| Compound | Symmetry | Case | Functional | Remark | Substitution energy [eV] |
|---|---|---|---|---|---|
| WFe2Ni | P4/mmm | Mn substituting for Fe, 1 in 16 | r2SCAN+rVV10 | doubtful: it includes the strain energy of another functional's geometry | -0.32 |
| Cu₂ZnGeTe₄ | I4̄2m | Pb at the Ge position, 1 in every 4 substituted | DFT-LDA | - | 0.04 |
| CdSn7O8 | P4mm | Sb substituting for Sn (site 1 of 7), 1 in 14 | BEEF-vdW | doubtful: it includes the strain energy of another functional's geometry | 1.02 |
| Sr4HgPb2 | R-3m | Lu substituting for Sr (7-fold site), 1 in 16 | MS-B86bl | doubtful: it includes the strain energy of another functional's geometry | 0.91 |
| HgTeO3 | P-1 | Ga substituting for Hg (5-fold site), 1 in 8 | SOGGA | doubtful: it includes the strain energy of another functional's geometry | -2.11 |
| lead dioxide (PbO₂) | Pnma | Zr at the Pb position, 1 in every 8 substituted | hybrid DFT (HSE06) | doubtful: it includes the strain energy of another functional's geometry | -8.45 |
| CuPtF₆ | R3̄ | Bi at the Pt position, 1 in every 4 substituted | WC | doubtful: it includes the strain energy of another functional's geometry | -3.49 |
| SiO2 | I-42d | Mg substituting for Si, 1 in 16 | rMS-RPBEl | doubtful: it includes the strain energy of another functional's geometry | 6.49 |
| antiperovskite Sr₃SnO | Pm3̄m | Ge at the Sn position, 1 in every 7 substituted | hybrid DFT (HSE06) | doubtful: it includes the strain energy of another functional's geometry | 0.61 |
| Cd₂Zn₅S₇ | R3m | N at the S position (site 5 of 7), 1 in every 21 substituted | MACE-MPA-0 (machine-learned potential) | - | 2.96 |
| ReO3-type tungsten trioxide | - | Cd at the W position, 1 in every 8 substituted | SCAN+rVV10 | - | 12.73 |
| antimony selenide (Sb₂Se₃) | - | Te at the Se position (site 1 of 2) in a sheet, 1 in every 18 substituted | DFT (r2SCAN) | doubtful: it includes the strain energy of another functional's geometry | 0.38 |
| LaYOs4 | F-43m | Zr substituting for Y, 1 in 4 | r2SCAN+D3(BJ)-ATM+SOC | - | 0.22 |
| SnGeTe₂ | - | S at the Te position (5-fold site) in a sheet, 1 in every 18 substituted | DFT (r2SCAN) | - | -0.52 |
| Ti₃Cu₂O | P4₁32 | Mn at the Cu position, 1 in every 8 substituted | DFT (PBEsol) | - | 0.35 |
| Pd₃In₇ | Im3̄m | Sn at the In position (4-fold site), 1 in every 28 substituted | DFT (PBEsol) | doubtful | 0.12 |
| ScZrPd6 | P4/mmm | Hf substituting for Zr, 1 in 4 | r2SCAN+rVV10 | doubtful: it includes the strain energy of another functional's geometry | -0.17 |
| ditantalum silicide (Ta₂Si) | I4/mcm | Re at the Si position, 1 in every 8 substituted | MACE-MPA-0 (machine-learned potential) | - | 1.51 |
| L12 VCo₃ | - | Al at the vanadium position, 1 in every 8 substituted | optB86b-vdW | doubtful: it includes the strain energy of another functional's geometry | -0.10 |
| Pt2Al3 | P-3m1 | Zn substituting for Pt, 1 in 18 | OFR2 | doubtful: it includes the strain energy of another functional's geometry | 2.43 |
| Cu₂HgSiSeTe₃ | Cm | Cd at the Hg position, 1 in every 4 substituted | SevenNet-0 (machine-learned potential) | - | -0.60 |
| L12-ordered Fe₃Pt | - | Au at the Fe position, 1 in every 24 substituted | BEEF-vdW | doubtful: it includes the strain energy of another functional's geometry | 0.47 |
| orthorhombic calcium zirconate | Pnma | Si at the O position (3-fold site), 1 in every 24 substituted | DFT (PBEsol) | - | 10.70 |
| Sc₂Rh₄Cu₂B | I4/mmm | Al at the B position, 1 in every 4 substituted | DFT (PBEsol) | - | 1.89 |
| D022 tantalum trialuminide | - | Au at the Ta position, 1 in every 9 substituted | DFT-LDA | doubtful: it includes the strain energy of another functional's geometry | 1.41 |
| Cs₂Mn₃Se₄ | Ibam | Fe at the Mn position (site 1 of 2), 1 in every 12 substituted | hybrid DFT (HSE06) | not the ground state | 0.77 |
| Hf₂NiSi₃ | Fmmm | Sn at the Si position (site 1 of 2), 1 in every 18 substituted | N12 | doubtful: it includes the strain energy of another functional's geometry | 2.44 |
| CaWO4 | I41/amd | V substituting for W, 1 in 6 | hybrid DFT (HSE06) | - | 1.78 |
| ZrNiGa | P6̄2m | Nb at the Zr position, 1 in every 9 substituted | r2SCAN+SOC | doubtful: it includes the strain energy of another functional's geometry | 0.96 |
| beta-zirconium monosilicide | Cmcm | Pb at the Si position, 1 in every 12 substituted | AM05 | doubtful: it includes the strain energy of another functional's geometry | 2.82 |
| InAsS₄ | I4̄ | Ge at the As position, 1 in every 5 substituted | hybrid DFT (HSE06) | doubtful: it includes the strain energy of another functional's geometry | 0.60 |
| CaScGa | P4/nmm | Al at the Ga position, 1 in every 8 substituted | DFT (r2SCAN) | - | 0.86 |